{"compound": "Ir(111) covered by a quarter monolayer of fcc-hollow O in a (2×2) structure", "system": "band of the wag of CH2 bonded to C and Ir (one mode per cell) at the reacting site after the step Pt(MeCp)Me3 → C9H15Pt* + H* (Pt(MeCp)Me3 dissociates at a C-H bond of the ring's methyl), supercell cross-section 1.0 nm²", "method": "r2SCAN+rVV10", "remark": "the product may have lower forms", "relative contribution of the named vibration to the band [%]": 78}
{"compound": "tetragonal ZrO₂ (P42/nmc) doped with carbon on 1.56% of the anion sites, charge-balanced by oxygen vacancies on 1.56% of the O sites", "system": "Zr₃₂CO₆₂ supercell, zero stress", "method": "GGA-PBEsol", "remark": "the same calculation in r2SCAN+rVV10 missed its lab check", "mean static dielectric constant at fixed strain": 48.1, "lowest eigenvalue of the clamped static dielectric tensor": 20.8, "intermediate principal static dielectric constant at constant strain": 60.8, "highest principal static relative permittivity at constant strain": 62.7}
{"compound": "amorphous LaAlO3", "system": "one He atom, at one cell's bottleneck, in a ring of 2 Al, 2 La and 4 O atoms, centred 1.2 Å from the nearest atom of the undisturbed glass, closest contact He to O 2.18 Å", "method": "r2SCAN+rVV10", "remark": "not checked against measurements; a learned potential made the glass; bonds of the glass change", "overall permeation barrier along the optimal minimum-energy path (MEP) through the glass, referenced to the isolated gas species [eV]": 1.20, "diffusion activation energy ED (maximum along the most favourable pathway through the glass, measured from the most stable site) [eV]": 0.99, "ZPE correction to the permeation barrier [eV]": 0.06}
{"compound": "monoclinic ZrO2", "space_group": "P21/c", "system": "Sc on Zr's site next to Sc on Zr's site, charge -1, spin 1/2, about C1 symmetry, nucleus: Zr with 7 O at 2.05 to 2.24 Å, 2.24 Å from the atom with the most spin", "method": "HSE06", "remark": "this charge is never the stable one; the isotropic part is numerically unsure by about 3 MHz; the isotropic part lacks core polarization", "smallest-magnitude principal value of the ⁹¹Zr hyperfine tensor [MHz]": 8.74, "⁹¹Zr principal hyperfine coupling constant of intermediate magnitude [MHz]": 9.38, "A(⁹¹Zr) principal value (largest in magnitude) [MHz]": 10.7}
{"compound": "Ge(100)-(2×1), with one F on each dimer atom", "system": "etch step (*Ge)2GeF2 + H(g) → (*Ge)GeHF2 + *Ge• (H• breaking the Ge-Ge back bond; once the site has reacted with 1 F2), 1.28 nm² cell", "method": "r2SCAN+rVV10", "ΔE_ZPE for forming the product from the separated reactants [eV]": 0.20}
{"compound": "α-cristobalite SiO₂(101) surface with 4.9 single silanol groups per nm²", "system": "band of the Ge-O stretch of O bonded to Ge and Hf (mixed with the Hf-O stretch of O bonded to Ge and Hf; one mode per cell) at the reacting site after the step Ge-O-H* + HfCl4 → Ge-O-HfCl3* + HCl (earlier: GeCl4 binds at O-H and loses Cl as HCl, then H2O replaces the grafted group's Cl with OH, releasing HCl (three times)), supercell cross-section 1.6 nm²", "method": "r2SCAN+rVV10", "remark": "the product may have lower forms", "bond length averaged over the stretching bonds [Å]": 1.746, "longitudinal interatomic force constant (Cartesian IFC) of the bond [eV/Å²]": 21.6, "relative contribution of the named vibration to the band [%]": 48}
{"compound": "a-Al₂O₃-coated a-InGaZn₄O₇", "system": "Ga atom (bonded to 4 O at 1.82 to 1.86 Å; 2.9 Å from the defect's centre; 0.5 Å into the amorphous InGaZn4O7 from the interface) at interstitial O (charge 0; 0.3 Å into the amorphous Al2O3 from the interface) in a stack", "method": "PBEsol ΔSCF on HSE06 geometries", "remark": "atoms' shifts narrowly missed their lab check; one small model of the interface", "ΔBE(Ga 2p) vs. the interior mean of defect-free amorphous InGaZn₄O₇ [eV]": 0.38, "initial-state contribution to the Ga 2p core-level shift relative to the mean line position inside defect-free amorphous InGaZn₄O₇ [eV]": 0.21, "ΔBE(Ga 2p), final-state component, w.r.t. avg. BE inside defect-free a-InGaZn₄O₇ [eV]": 0.17}
{"compound": "Au", "space_group": "Fm3̄m", "system": "Ge solute substituting for Au at the 60° dislocation with Burgers vector 1/2⟨110⟩, b = 1/2⟨110⟩, ξ ∥ ⟨110⟩, (111) glide plane, defect repeated periodically every 8.7 Å along the line", "method": "GGA-PBEsol", "nearest-neighbor distance of Ge in the bulk [Å]": 2.87, "net charge on the germanium atom from Löwdin population analysis, in the bulk [e]": -0.76}
{"compound": "H at an interstitial site in amorphous In-Si oxide (In:Si = 14:1 at. ratio)", "system": "structure 3, 152 atoms per cell, EF = EC, μ = ½E(H₂)", "method": "HSE06", "remark": "a learned potential made the glass; not checked against measurements", "E_form (q = +1, most stable site) [eV]": -1.59, "formation energy E_f at the most favorable site for charge -1, with the -1 state restricted to the hydride [eV]": 0.63}
{"compound": "anatase TiO₂", "space_group": "I4₁/amd", "system": "chromium at the titanium position, charge -1, spin 3/2, about D2d symmetry, nucleus: O with 2 Ti at 1.90 to 1.91 Å and 1 Cr at 1.98 Å, 1.98 Å from the atom with the most spin, mean of 2 alike", "method": "r2SCAN on HSE06 geometries", "electric quadrupole interaction constant eQV_zz/h of O-17 [MHz]": 1.72, "∫(ρ↑ − ρ↓) dV over the atom's Voronoi cell [electrons]": 0.019}
{"compound": "SiH3CH3 adsorbed on Ni/Si-terminated NiSi(111) precovered with 1.9 Me-amd per nm²", "system": "1.54 nm² cell, Me-amd: N,N'-dimethylacetamidinate", "method": "r2SCAN+rVV10//rev-vdW-DF2", "remark": "the same calculation in rev-vdW-DF2 missed its lab check on clean surfaces", "adsorption energy E_ads (negative = bound) [eV]": -0.38}
{"compound": "wurtzite GaN", "space_group": "P6₃mc", "system": "indium-vacancy pair (In(Ga)–V(N)), charge +2, spin 1/2, about Cs symmetry, nucleus: Ga with 4 N at 1.92 to 1.99 Å, 6.33 Å from the atom with the most spin, mean of 2 alike", "method": "HSE06", "remark": "rough, as it's sensitive to the k-mesh; the isotropic part lacks core polarization", "smallest-magnitude principal value of the ⁶⁹Ga hyperfine tensor [MHz]": 13.7, "intermediate-magnitude principal value of the ⁶⁹Ga hyperfine tensor [MHz]": 14.0, "⁶⁹Ga A-tensor eigenvalue of largest magnitude [MHz]": 16.7}
{"compound": "hydroxylated wurtzite ZnO(0001), with 5.6 bridging OH per nm²", "system": "C atom (in C6H15InN; bonded to 2 H, N and C) of the adsorbed product of the step O-H* + InMe2(dmp) → O-InMe(dmp)* + CH4 (dmp = 3-dimethylaminopropyl), coverage 0.92 per nm²", "method": "r2SCAN ΔSCF on r2SCAN+rVV10 geometries", "remark": "not checked against measurements; the slab has an unscreened polarization field; the product may have lower forms", "core-level C 1s binding-energy shift (relative to C bonded to 2 H, N and C in gaseous InMe2(dmp)) [eV]": -2.02, "initial-state part of the C 1s shift (relative to C bonded to 2 H, N and C in gaseous InMe2(dmp)) [eV]": -1.03, "final-state (screening) part of the C 1s shift (relative to C bonded to 2 H, N and C in gaseous InMe2(dmp)) [eV]": -0.99}
{"compound": "near-interface interstitial H atom in the HfO₂-on-GaAs(110) stack", "system": "1.9 Å into the GaAs from interface 2, the lower (110) face of GaAs against HfO2, bonded to 1 As + 1 Ga at charge +1, bonded to 1 Ga at charge -1, Fermi level at the VBM of GaAs, against H2 molecules", "method": "HSE06", "remark": "one site in one model; its depth differs with its charge; not checked against measurements", "defect formation energy E_f for q = +1 [eV]": 0.80}
{"compound": "short-circuited Mo(110)/wurtzite Al₀.₆₇Sc₀.₃₃N(0001)/Mo(110) capacitor", "system": "8 cation planes thick, ordered alloy with zigzag chains of the rarer cation, bcc Mo strained to fit the film, abrupt single-domain model, polarized from bottom to top, with one N moved from the film's outermost layer into the electrode at the bottom interface, one per 83 Å², neutral cell", "method": "r2SCAN+rVV10", "remark": "not checked against measurements", "number of electrons donated by the defect to the bottom electrode's own atoms (Bader analysis)": -0.21, "number of electrons accepted from the defect by the atoms of the top electrode itself, from Bader charge analysis": -0.02, "Bader charge on the moved N atom [e]": -1.34, "moved N depth into the electrode from its first metal plane [Å]": 1.06}
{"compound": "the aqueous oxidation of the Ge-H bond of GeH3-H by H2O2 with HCl", "system": "3 further explicit waters, etchant at 1 mol/L, its parts already together, one-step oxidation", "method": "r2SCAN-D4/SMD//B3LYP-D4", "remark": "this method missed its lab check", "ΔG of the reactant complex vs. separated reactants (25 °C) [kJ mol⁻¹]": 23.4, "free-energy barrier from the separated reactants for formation of the Ge–O and H–O bonds with cleavage of the Ge–H and O–O bonds at 25 °C [kJ mol⁻¹]": 77.5, "ΔG of the product complex vs. separated reactants (25 °C) [kJ mol⁻¹]": -358.3}